* Pd2Ni2GeSi3 [Pm], +3% biaxial strain in the (001) plane: PBEsol longest distance from Pd to its first shell of neighbours 2.936 Å, strain normal to the (001) plane -3.403 %
* HfPdSi [Pnma]: PBE longest distance from Pd to its first shell of neighbours 3.132 Å
* Co2Pd [Immm], -3% biaxial strain in the (001) plane: PBEsol longest distance from Pd to its first shell of neighbours 2.604 Å, strain normal to the (001) plane 3.391 %
* PtPdSe2S2 [P21/c], -0.8% biaxial strain in the (001) plane: PBEsol longest distance from Pd to its first shell of neighbours 2.428 Å, strain normal to the (001) plane 0.228 %
* PtPdSi [Amm2], -0.8% biaxial strain in the (001) plane: PBEsol longest distance from Pd to its first shell of neighbours 2.840 Å, strain normal to the (001) plane 1.190 %
* Rb<sub>2</sub>Pd<sub>3</sub>Se<sub>4</sub> [Fddd], +1% uniaxial strain along [010]: r2SCAN longest distance from Pd to its first shell of neighbours 2.479 Å
* FePtPdNi [Pmmm], +1.2% biaxial strain in the (100) plane: PBEsol longest distance from Pd to its first shell of neighbours 2.718 Å, strain normal to the (100) plane -1.530 %
* Pd<sub>3</sub>Nb<sub>2</sub>S<sub>8</sub> [Pbam]: PBE longest distance from Pd to its first shell of neighbours 2.547 Å
* PtPdSi<sub>2</sub> [Pmn2<sub>1</sub>], -1.2% uniaxial strain along [100]: PBEsol longest distance from Pd to its first shell of neighbours 2.891 Å, mean transverse strain 0.454 %
* La2PdCoSi4 [Amm2]: PBEsol longest distance from Pd to its first shell of neighbours 2.503 Å
* Pd<sub>3</sub>Zn<sub>3</sub>Al<sub>2</sub> [Pmm2], at 9 GPa: PBE longest distance from Pd to its first shell of neighbours 2.806 Å, change in volume -6.062 %
* PtPdSe<sub>4</sub> [P2<sub>1</sub>/c], -2% biaxial strain in the (010) plane: PBEsol longest distance from Pd to its first shell of neighbours 2.440 Å, strain normal to the (010) plane 0.545 %
* MnCoPdNi [Pmm2], -3% biaxial strain in the (001) plane: PBE longest distance from Pd to its first shell of neighbours 2.825 Å, strain normal to the (001) plane 2.870 %
* B19 TiPd: PBE longest distance from Pd to its first shell of neighbours 2.941 Å
* Mg4PdZn [C2/m], -1% uniaxial strain along [010]: PBE longest distance from Pd to its first shell of neighbours 2.764 Å
* Pd<sub>3</sub>Nb<sub>2</sub>Se<sub>8</sub> [Pbam], at 6 GPa: PBEsol longest distance from Pd to its first shell of neighbours 2.458 Å, change in volume -11.87 %